Calculated properties

rev-vdW-DF2 run on α-cristobalite SiO2(101) with 4.9 single silanols per nm², band of the Hf-O stretch of OH bonded to Hf (mixed with the Ti-O stretch of O bonded to C, Hf and Ti; Hf-O stretch of O bonded to Hf and Ti; 2 modes per cell) at the reacting site after the step Hf-O-H* + Ti(OMe)4 → Hf-O-Ti(OMe)3* + MeOH (earlier: HfCl4 binds at O-H and loses Cl as HCl, then H2O replaces the grafted group's Cl with OH, releasing HCl (three times)), 1.6 nm² cell (remark: the product may have lower forms) finished: mean bond length ⟨r⟩ of the stretching bonds = 2.059 Å